Simulation summary

crystal  space group  functional  remark  energy of formation [eV/atom]  lab value
anti-K2NiF4-type K4OBr2  -  vdW-DF2  doubtful: it includes the strain energy of another functional's geometry  -1.8  -
Al4Ga6P8SbAs  Pm  r²SCAN  -  -0.5  -
SnS  I4/m  LAK  doubtful: it includes the strain energy of another functional's geometry  -0.4  SnS (Pnma): formation enthalpy = -100 kJ/mol (298 K)
Al3MnY3Ge2  P-62m  MACE-MPA-0 (machine-learned potential)  -  -0.6  -